DFT results

Crystal, Space group, Method, Result
HfTiSb, "P4/nmm, tetragonal", DFT-PBEsol, DOS within ~0.2 eV of EF 0.594 states/eV per atom; G_VRH 36.17 GPa; VRH Young's modulus 99.41 GPa; C11 164.1 GPa; C12 131.1 GPa; C13 94.12 GPa
Pd4Se, "P-42_1c, tetragonal", PBEsol+DMFT, largest paramagnetic-state d-shell local moment at long times 0.027 Bohr magnetons; max. instantaneous d moment 0.694 Bohr magnetons; quasi-particle mass in units of the bare band mass 1.083